When orthorhombic In₂ZnCsP₃ (Ama2) (temperature: 300) is calculated with Boltzmann equation in PET-MAD, on a structure that the potential relaxed and DFT didn't, the relative coherence contribution to the lattice thermal conductivity at 300 K (BTE, machine-learned potential) is 2.75 %, the proportion of heat-carrying phonon scattering due to 4-phonon interactions at 300 K (Peierls-Boltzmann equation, machine-learning force field) is 22.5 %, the Λ at κ_cum/κ_L = 0.5 (MLP-based phonon BTE, 300 K) is 101.7 nm, the BTE-calculated a-axis lattice thermal conductivity κ_L at T = 300 K using a machine learning potential (MLP) is 6.07 W m⁻¹ K⁻¹, the MLIP-based phonon thermal conductivity in the b direction at 300 K from Boltzmann transport theory is 4.54 W m⁻¹ K⁻¹ and the lattice thermal conductivity κ_L in the c direction at 300 K from the phonon BTE with a machine learning interatomic potential is 4.82 W m⁻¹ K⁻¹. When SrCuO2 (Cmcm) (temperature: 300) is calculated with Boltzmann equation in PET-OMat, on a structure that the potential relaxed and DFT didn't, the relative coherence contribution to the lattice thermal conductivity at 300 K (BTE, machine-learned potential) is 6.41 %, the proportion of heat-carrying phonon scattering due to 4-phonon interactions at 300 K (Peierls-Boltzmann equation, machine-learning force field) is 8.0 %, the Λ at κ_cum/κ_L = 0.5 (MLP-based phonon BTE, 300 K) is 22.5 nm, the BTE-calculated a-axis lattice thermal conductivity κ_L at T = 300 K using a machine learning potential (MLP) is 3.03 W m⁻¹ K⁻¹, the MLIP-based phonon thermal conductivity in the b direction at 300 K from Boltzmann transport theory is 4.90 W m⁻¹ K⁻¹ and the lattice thermal conductivity κ_L in the c direction at 300 K from the phonon BTE with a machine learning interatomic potential is 6.54 W m⁻¹ K⁻¹. When trigonal BeSrAsH (P3m1) (temperature: 300, grain: 50) is calculated with Boltzmann equation in PET-MAD, on a structure that the potential relaxed and DFT didn't, the relative coherence contribution to the lattice thermal conductivity at 300 K (BTE, machine-learned potential) is 0.28 %, the proportion of heat-carrying phonon scattering due to 4-phonon interactions at 300 K (Peierls-Boltzmann equation, machine-learning force field) is 25.2 %, the Λ at κ_cum/κ_L = 0.5 (MLP-based phonon BTE, 300 K) is 45.3 nm, the BTE-calculated a-axis lattice thermal conductivity κ_L at T = 300 K using a machine learning potential (MLP) is 18.66 W m⁻¹ K⁻¹, the MLIP-based phonon thermal conductivity in the b direction at 300 K from Boltzmann transport theory is 18.66 W m⁻¹ K⁻¹ and the lattice thermal conductivity κ_L in the c direction at 300 K from the phonon BTE with a machine learning interatomic potential is 11.36 W m⁻¹ K⁻¹. When TlMg3PdV3O12 (C2/c) (temperature: 300) is calculated with Boltzmann equation in PET-MAD, on a structure that the potential relaxed and DFT didn't, the relative coherence contribution to the lattice thermal conductivity at 300 K (BTE, machine-learned potential) is 23.37 %, the proportion of heat-carrying phonon scattering due to 4-phonon interactions at 300 K (Peierls-Boltzmann equation, machine-learning force field) is 6.7 %, the Λ at κ_cum/κ_L = 0.5 (MLP-based phonon BTE, 300 K) is 10.5 nm, the BTE-calculated a-axis lattice thermal conductivity κ_L at T = 300 K using a machine learning potential (MLP) is 2.19 W m⁻¹ K⁻¹, the MLIP-based phonon thermal conductivity in the b direction at 300 K from Boltzmann transport theory is 2.31 W m⁻¹ K⁻¹ and the lattice thermal conductivity κ_L in the c direction at 300 K from the phonon BTE with a machine learning interatomic potential is 2.56 W m⁻¹ K⁻¹. We ran Boltzmann equation in PET-MAD, on a structure that the potential relaxed and DFT didn't on CsZnInTe3 (P41212) (temperature: 300) and found that its relative coherence contribution to the lattice thermal conductivity at 300 K (BTE, machine-learned potential) is 20.85 %, its proportion of heat-carrying phonon scattering due to 4-phonon interactions at 300 K (Peierls-Boltzmann equation, machine-learning force field) is 10.2 %, its Λ at κ_cum/κ_L = 0.5 (MLP-based phonon BTE, 300 K) is 19.9 nm, its BTE-calculated a-axis lattice thermal conductivity κ_L at T = 300 K using a machine learning potential (MLP) is 0.67 W m⁻¹ K⁻¹, its MLIP-based phonon thermal conductivity in the b direction at 300 K from Boltzmann transport theory is 0.67 W m⁻¹ K⁻¹ and its lattice thermal conductivity κ_L in the c direction at 300 K from the phonon BTE with a machine learning interatomic potential is 1.20 W m⁻¹ K⁻¹. When trigonal Sn₂GeTe₃ (P3m1) (temperature: 300) is calculated with Boltzmann equation in PET-MAD, on a structure that the potential relaxed and DFT didn't, the relative coherence contribution to the lattice thermal conductivity at 300 K (BTE, machine-learned potential) is 18.39 %, the proportion of heat-carrying phonon scattering due to 4-phonon interactions at 300 K (Peierls-Boltzmann equation, machine-learning force field) is 17.6 %, the Λ at κ_cum/κ_L = 0.5 (MLP-based phonon BTE, 300 K) is 5.9 nm, the BTE-calculated a-axis lattice thermal conductivity κ_L at T = 300 K using a machine learning potential (MLP) is 1.34 W m⁻¹ K⁻¹, the MLIP-based phonon thermal conductivity in the b direction at 300 K from Boltzmann transport theory is 1.34 W m⁻¹ K⁻¹ and the lattice thermal conductivity κ_L in the c direction at 300 K from the phonon BTE with a machine learning interatomic potential is 0.83 W m⁻¹ K⁻¹. We ran Boltzmann equation in PET-MAD, on a structure that the potential relaxed and DFT didn't on tetragonal CaBa₂Sb₂ (I4̄2d) (temperature: 300) and found that its relative coherence contribution to the lattice thermal conductivity at 300 K (BTE, machine-learned potential) is 42.52 %, its proportion of heat-carrying phonon scattering due to 4-phonon interactions at 300 K (Peierls-Boltzmann equation, machine-learning force field) is 7.0 %, its Λ at κ_cum/κ_L = 0.5 (MLP-based phonon BTE, 300 K) is 12.5 nm, its BTE-calculated a-axis lattice thermal conductivity κ_L at T = 300 K using a machine learning potential (MLP) is 0.47 W m⁻¹ K⁻¹, its MLIP-based phonon thermal conductivity in the b direction at 300 K from Boltzmann transport theory is 0.47 W m⁻¹ K⁻¹ and its lattice thermal conductivity κ_L in the c direction at 300 K from the phonon BTE with a machine learning interatomic potential is 0.36 W m⁻¹ K⁻¹. When orthorhombic InKSb₄ (Pnma) (temperature: 300) is calculated with Boltzmann equation in PET-MAD, on a structure that the potential relaxed and DFT didn't, the relative coherence contribution to the lattice thermal conductivity at 300 K (BTE, machine-learned potential) is 7.00 %, the proportion of heat-carrying phonon scattering due to 4-phonon interactions at 300 K (Peierls-Boltzmann equation, machine-learning force field) is 13.0 %, the Λ at κ_cum/κ_L = 0.5 (MLP-based phonon BTE, 300 K) is 15.1 nm, the BTE-calculated a-axis lattice thermal conductivity κ_L at T = 300 K using a machine learning potential (MLP) is 0.59 W m⁻¹ K⁻¹, the MLIP-based phonon thermal conductivity in the b direction at 300 K from Boltzmann transport theory is 2.17 W m⁻¹ K⁻¹ and the lattice thermal conductivity κ_L in the c direction at 300 K from the phonon BTE with a machine learning interatomic potential is 0.50 W m⁻¹ K⁻¹. We ran Boltzmann equation in PET-MAD, on a structure that the potential relaxed and DFT didn't on rhombohedral Be₂GeO₄ (R3̄) (temperature: 300) and found that its relative coherence contribution to the lattice thermal conductivity at 300 K (BTE, machine-learned potential) is 2.00 %, its proportion of heat-carrying phonon scattering due to 4-phonon interactions at 300 K (Peierls-Boltzmann equation, machine-learning force field) is 3.0 %, its Λ at κ_cum/κ_L = 0.5 (MLP-based phonon BTE, 300 K) is 241.2 nm, its BTE-calculated a-axis lattice thermal conductivity κ_L at T = 300 K using a machine learning potential (MLP) is 26.02 W m⁻¹ K⁻¹, its MLIP-based phonon thermal conductivity in the b direction at 300 K from Boltzmann transport theory is 26.02 W m⁻¹ K⁻¹ and its lattice thermal conductivity κ_L in the c direction at 300 K from the phonon BTE with a machine learning interatomic potential is 39.70 W m⁻¹ K⁻¹. We ran Boltzmann equation in PET-MAD, on a structure that the potential relaxed and DFT didn't on monoclinic AlKSi₇P₂ (P2₁/m) (temperature: 300) and found that its relative coherence contribution to the lattice thermal conductivity at 300 K (BTE, machine-learned potential) is 2.38 %, its proportion of heat-carrying phonon scattering due to 4-phonon interactions at 300 K (Peierls-Boltzmann equation, machine-learning force field) is 10.3 %, its Λ at κ_cum/κ_L = 0.5 (MLP-based phonon BTE, 300 K) is 33.0 nm, its BTE-calculated a-axis lattice thermal conductivity κ_L at T = 300 K using a machine learning potential (MLP) is 17.29 W m⁻¹ K⁻¹, its MLIP-based phonon thermal conductivity in the b direction at 300 K from Boltzmann transport theory is 19.73 W m⁻¹ K⁻¹ and its lattice thermal conductivity κ_L in the c direction at 300 K from the phonon BTE with a machine learning interatomic potential is 5.43 W m⁻¹ K⁻¹. We ran Boltzmann equation in PET-MAD, on a structure that the potential relaxed and DFT didn't on orthorhombic Ga₂ZnGeN₄ (Pmn2₁) (temperature: 300) and found that its relative coherence contribution to the lattice thermal conductivity at 300 K (BTE, machine-learned potential) is 0.26 %, its proportion of heat-carrying phonon scattering due to 4-phonon interactions at 300 K (Peierls-Boltzmann equation, machine-learning force field) is 4.2 %, its Λ at κ_cum/κ_L = 0.5 (MLP-based phonon BTE, 300 K) is 524.1 nm, its BTE-calculated a-axis lattice thermal conductivity κ_L at T = 300 K using a machine learning potential (MLP) is 92.59 W m⁻¹ K⁻¹, its MLIP-based phonon thermal conductivity in the b direction at 300 K from Boltzmann transport theory is 95.21 W m⁻¹ K⁻¹ and its lattice thermal conductivity κ_L in the c direction at 300 K from the phonon BTE with a machine learning interatomic potential is 92.37 W m⁻¹ K⁻¹. In the lab, ZnFe2O4 (Fd-3m) shows a thermal conductivity of 0.0406 W/(cm K) (ceramic, 293 K, sintered at 1300 C) and a thermal conductivity of 0.04 W/(cm K) (ceramic, 300 K, sintered at 1300 C, longitudinal heat flow). When cubic zinc ferrite (Fd3̄m) (temperature: 300) is calculated with Boltzmann equation in PET-OMat, on a structure that the potential relaxed and DFT didn't, the relative coherence contribution to the lattice thermal conductivity at 300 K (BTE, machine-learned potential) is 3.64 %, the proportion of heat-carrying phonon scattering due to 4-phonon interactions at 300 K (Peierls-Boltzmann equation, machine-learning force field) is 4.2 %, the Λ at κ_cum/κ_L = 0.5 (MLP-based phonon BTE, 300 K) is 94.6 nm, the BTE-calculated a-axis lattice thermal conductivity κ_L at T = 300 K using a machine learning potential (MLP) is 18.10 W m⁻¹ K⁻¹, the MLIP-based phonon thermal conductivity in the b direction at 300 K from Boltzmann transport theory is 18.10 W m⁻¹ K⁻¹ and the lattice thermal conductivity κ_L in the c direction at 300 K from the phonon BTE with a machine learning interatomic potential is 18.10 W m⁻¹ K⁻¹.